DFT (r2SCAN) gives Nb4GaC3 in P63/mmc an electronic density of states near the Fermi level (within about 0.4 eV) of 0.306 states/eV per atom. OFR2 predicts that VPt3Zn2 in #123 (+0.8% (001) biaxial strain) has an electronic density of states near the Fermi level (within about 0.2 eV) of 0.541 states/eV per atom. DFT (LDA) gives ordered IrBiTe0.25S0.75 in #146 an electron effective mass of 0.38 m₀. SCAN gives IrAl2 in #225 (ε_[111] = +2%, uniaxial) an atomic volume of 16.5 Å³/atom. hybrid DFT (HSE06) predicts that Pb3MgHg2Te6 in #65 (pressure: 8 GPa) has a calculated E_gap of 0.00 eV. DFT (PBEsol) predicts that VFe6Ir in P4/mmm (remark: doubtful) has a magnetic moment of 1.62 Bohr magnetons per atom. vdW-DF-cx predicts that LaPd5 in #216 (lattice parameters set to LaCu5 values) has an electronic density of states near the Fermi level (within about 0.2 eV) of 0.737 states/eV per atom. hybrid DFT (HSE06) gives Hg3Zn3S2Se4 in P3m1 a calculated minimum direct energy gap of 0.718 eV. EAM (force field) gives W6Cu7 in R-3m a G_VRH of 84.81 GPa, a Young's modulus E in the Hill approximation of 224.3 GPa, an elastic stiffness constant C11 of 365.3 GPa, an elastic stiffness constant C12 of 168.7 GPa, an elastic stiffness constant C13 of 132.7 GPa and an elastic stiffness constant C33 of 308.7 GPa. PET-OMat-S (machine-learned potential) predicts that MnFe3 in Pmma (+3% uniaxial strain along [100]) has an atomic volume of 11.4 Å³/atom. SG4 gives W4ReMo3Sn4 in #38 an electronic density of states near the Fermi level (within about 0.4 eV) of 0.431 states/eV per atom. mBJ predicts that MgGa2SnN4 in #25 (remark: doubtful) has a directional harmonic mean hole mass ⟨1/mh*⟩⁻¹ of 1.428 m₀. hybrid DFT (HSE06) predicts that Zr4AlN5 in #166 (lattice parameters set to Zr4CrN5 values) has a calculated E_gap of 0.00 eV. DFT (PBEsol) predicts that Ti2WRu3Si3 in #38 has an electronic density of states near the Fermi level (within about 0.2 eV) of 0.700 states/eV per atom. rSCAN gives BaTa2S6 in #12 a calculated minimum direct energy gap of 1.628 eV. r²SCAN+rVV10 gives YPt2Sn in P63/mmc an electronic density of states near the Fermi level (within about 0.2 eV) of 0.414 states/eV per atom. r²SCAN+D3(BJ) predicts that TiSnTaS6 in P3m1 (+0.5% uniaxial strain along [11-20]) has an average strain perpendicular to the loading direction of -0.108 %. MACE-MPA-0 (machine-learned potential) gives DyCoAl2 in Cmcm a formation energy per atom of -0.55 eV/atom. DFT (PBEsol) predicts that Pd3Pt2Ni3 in #160 has a magnetic moment of 0.46 Bohr magnetons per atom. DFT (PBEsol) gives Ir3Co in C2/m (spins parallel) an atomic volume of 13.2 Å³/atom. TASK gives Ni2GeO4 in Fd-3m (at 2.5 GPa) a magnetic moment of 0.57 Bohr magnetons per atom. hybrid DFT (HSE06) gives Cu3AgZn2Si2Se8 in #5 a calculated minimum direct energy gap of 1.521 eV. DFT (r2SCAN) predicts that Sn5Si4C3 in #6 has an atomic volume of 20.3 Å³/atom. SOGGA11 gives C14H8CuN6O2 in #2 (pressure: 3 GPa) a magnetic moment of 0.03 Bohr magnetons per atom.